Computed values

At the SCAN level, CoPdAs (P4/nmm, tetragonal) (lattice fixed to that of CoCuAs) shows a DOS within ~0.2 eV of E$_{F}$ of 0.299 states/eV per atom.

At the PBEsol level, BeCu$_{2}$PbTe$_{4}$ (C2, monoclinic) shows a length of lattice vector a of 8.468 Å, a unit cell dimension b of 12.07 Å, a lattice parameter c of 5.994 Å, a density of 6.535 g/cm3 and an average nearest-neighbor distance ⟨d$_{NN}$⟩ of 2.532 Å.

According to PBEsol, Rb2UBr6 (Fm-3m) (remark: doubtful) has a calculated energy gap of 0.0 eV.

According to SCAN+rVV10, AgSb$_{2}$S$_{4}$ (R-3m, rhombohedral) has a DOS within ~0.2 eV of E$_{F}$ of 0.449 states/eV per atom.

At the r2SCAN level, Cu$_{2}$SnSiBr$_{12}$ (P-1, triclinic) shows an atomic volume of 31 Å³ per atom.

At the r2SCAN level, Mn3Fe2Co2 (R3m) (-0.5% biaxial strain in the (0001) plane) shows a length of lattice vector a of 2.413 Å, a lattice parameter c of 41.87 Å, a density of 9.306 g/cm3, an average nearest-neighbor distance ⟨d$_{NN}$⟩ of 2.398 Å, a distance from iron to the closest atom in its first coordination shell of 2.379 Å and a longest Fe–neighbour distance in the first coordination sphere of 2.478 Å.

According to MACE-MPA-0 (machine-learned potential), NbAg$_{2}$ (P6/mmm, hexagonal) has a C44 of 18.60 GPa, a VRH Poisson's ratio of 0.337, a longitudinal wave velocity of the polycrystalline aggregate of 3.931 km s⁻¹, an isotropic aggregate V$_{S}$ of 1.950 km s⁻¹ and a Debye temperature from elastic constants of 250.0 K.

According to r2SCAN, Rh$_{2}$CoRuAl$_{4}$ (R-3m, rhombohedral) has an atomic volume of 13 Å³ per atom.

At the MS-B86bl level, Hf2ZrCr3N6 (P-62m) shows an E$_{f}$ of -0.6 eV atom⁻¹.

At the TM level, Cs$_{2}$KVBr$_{6}$ (Fm-3m, cubic) shows an E$_{f}$ of -1.7 eV atom⁻¹.

According to HLE17, BiF$_{3}$ (Cmcm, orthorhombic) has a median optical transition energy of 8.798 eV.

At the PBEsol level, Sc$_{2}$SbSe (R-3m, rhombohedral) shows an E$_{f}$ of -1.3 eV atom⁻¹.